First-principles data

Task: estimate the r2SCAN result for Bi5Ca3LaMn (space group No. 38).
Answer: ΔHf -0.78 eV per atom

Q: What does r2SCAN give for Ga2Sn2Ti (space group No. 38)?
A: The mass density is 6.57 g/cm^3, the formation energy with respect to competing phases is 85 meV/atom, the cohesive energy is 3.58 eV per atom and the DOS at the Fermi level is 0.36 per eV per atom.

Q: What does r²SCAN+DMFT at 600 K with a fixed double counting give for ThHf2Fe9 (space group R-3m) (double counting: fixed, kelvin: 600)?
A: The magnetic-ion contribution to the states at the poorer edge of the DMFT gap (0 if there is no gap or a wide band sets it) is 0.00 %.

Q: What does r²SCAN+rVV10 give for MgRu2O8 (space group P1)?
A: The mass density is 3.29 g/cm^3, the formation energy with respect to competing phases is 245 meV/atom and the cohesive energy is 4.51 eV per atom.

Task: estimate the r2SCAN result for Be19N10O2Si (space group No. 194).
Answer: net magnetic moment μ 0.00 μ_B/atom

Task: estimate the diffusion Monte Carlo on cohesion (with LDA's fixed nodes) result for Cs3SiTe3 (space group No. 12).
Answer: E_coh (DMC) 3.06 eV per atom

Task: estimate the r²SCAN+rVV10 result for lithium arsenide (Li3As) (space group No. 194).
Answer: net magnetic moment μ 0.00 μ_B/atom

Task: estimate the r2SCAN result for AsPa2S (space group No. 123) (remark: the magnetic order is undecided).
Answer: highest magnetic moment on any atom 0.47 Bohr magnetons, magnetic polarization J 0.10 T, magnitude of the spin polarization at the Fermi level 46 % and energy advantage of parallel spin alignment over the best alternative arrangement 2.6 meV per magnetic atom

Task: estimate the r²SCAN+U result for SrCuMn2O5 (space group P2/c).
Answer: calculated band gap Eg 1.08 eV

Task: estimate the r2SCAN result for CuCo2O4 (space group I41/amd).
Answer: net magnetic moment μ 0.00 μ_B/atom

Q: What does r²SCAN+rVV10 give for NbS3V (space group No. 165)?
A: The highest magnetic moment on any atom is 1.76 Bohr magnetons, the magnetic polarization J is 0.05 T and the magnitude of the spin polarization at the Fermi level is 67 %.

Q: What does r2SCAN give for Ti4Co3Pd9 (space group P-3m1)?
A: The volume is 14.1 Å³ per atom.

Q: What does r²SCAN+rVV10 give for IrO5Sb2 (space group No. 7)?
A: The mass density is 8.71 g/cm^3, the formation energy with respect to competing phases is 105 meV/atom, the cohesive energy is 4.69 eV per atom and the DOS at the Fermi level is 0.08 per eV per atom.

Task: estimate the r2SCAN result for ThOs4B4 (space group P42/n).
Answer: ΔHf -0.48 eV per atom

Task: estimate the r2SCAN result for Ba6Si (space group No. 11) (remark: the magnetic order is undecided).
Answer: net magnetic moment μ 0.06 μ_B/atom

Q: What does r2SCAN give for Cu2Hf2O5 (space group No. 2)?
A: The ΔHf is -2.61 eV per atom.

Q: What does r2SCAN give for Cu4O3Zn (space group No. 47)?
A: The ΔHf is -0.73 eV per atom.

Task: estimate the r²SCAN+DMFT at 600 K, paramagnetic result for NaMg5Ni2O8 (space group Immm) (double counting: following, bands: r2scan, kelvin: 600).
Answer: largest long-lived local moment of the paramagnet along a single axis from dynamical mean-field theory 1.89 Bohr magnetons and maximum instantaneous local moment along a single axis (DMFT) 1.92 Bohr magnetons

Task: estimate the r2SCAN result for Pd4Ru5O12 (space group P2/m).
Answer: mass density 7.87 g/cm^3, cohesive energy 4.76 eV per atom and DOS at the Fermi level 0.406 per eV per atom

Task: estimate the r²SCAN+rVV10 result for VSeS (space group P63mc).
Answer: volume 19.1 Å³ per atom

Task: estimate the r²SCAN+U result for Co2LiO4 (space group No. 15).
Answer: calculated band gap Eg 1.50 eV

Task: estimate the r2SCAN result for Si2SrV3 (space group No. 63).
Answer: net magnetic moment μ 0.00 μ_B/atom

Q: What does r2SCAN give for Ba4CuO4 (space group No. 63)?
A: The mass density is 6.16 g/cm^3, the formation energy with respect to competing phases is 47 meV/atom, the cohesive energy is 5.01 eV per atom and the DOS at the Fermi level is 0.04 per eV per atom.

Task: estimate the r2SCAN result for Ag2Mg2O5Si (space group No. 40).
Answer: volume 12.5 Å³ per atom

Task: estimate the r2SCAN result for HgLiPb2 (space group No. 99).
Answer: ΔHf -0.18 eV per atom

Task: estimate the r2SCAN result for Ga4AlAs5 (space group I-4m2).
Answer: net magnetic moment μ 0.00 μ_B/atom

Q: What does r2SCAN give for AsCrCuO5 (space group No. 15)?
A: The mass density is 5.03 g/cm^3 and the cohesive energy is 4.57 eV per atom.

Task: estimate the r2SCAN result for La3LuO6 (space group No. 148).
Answer: ΔHf -3.72 eV per atom

Task: estimate the r2SCAN result for F6HLiTi (space group No. 1).
Answer: ΔHf -3.10 eV per atom

Task: estimate the r2SCAN result for CoMgMn3Ni3 (space group No. 47).
Answer: ΔHf -0.23 eV per atom

Q: What does r2SCAN give for Ti2W8Fe5 (space group P42/mnm)?
A: The volume is 14.5 Å³ per atom.

Task: estimate the r²SCAN+rVV10 result for CoGeMoSe6 (space group No. 186).
Answer: net magnetic moment μ 0.00 μ_B/atom